Computed values

Task: estimate the DFT (r2SCAN) result for NdB$_2$C (#166).
Answer: r2SCAN logarithmically averaged phonon energy ħω_log 38.5 meV, λ$_L$ (clean limit, r2SCAN) 64 nm, clean-limit coherence length (r2SCAN) 72 nm, relative spread of the superconducting gap Δ$_k$ across the Fermi surface in r2SCAN 22 % and λ$_{ep}$⟨(ħω)²⟩ with the r²SCAN functional 2099 meV²

Q: What does DFT (r2SCAN) give for TlBaCu$_4$Se$_4$ (#65)?
A: The r2SCAN logarithmically averaged phonon energy ħω_log is 7.8 meV and the λ⟨ω²⟩ is 49 meV².